Formula & System & Functional & Remark & Core-electron binding energy shift ΔCEBE of O 1s from the O mean in the defect-free film [eV] \\
\hline
am-InGaZnO$_4$ & O atom (neighbours Zn at 1.97 Å (which has 4 O), Zn at 1.98 Å (4 O), In at 2.09 Å (5 O), Zn at 2.27 Å (4 O); 2.37 Å from the defect) at an O vacancy (charge 0; the missing O was bonded to 1 In and 3 Zn; nearest metals Zn at 1.7 Å, Zn at 1.9 Å, In at 2.0 Å, Zn at 2.5 Å and Ga at 3.5 Å) & HSE06 ΔSCF on r²SCAN geometries & not checked against measurements; a learned potential made the glass; it may ionize in a larger cell & -0.44 \\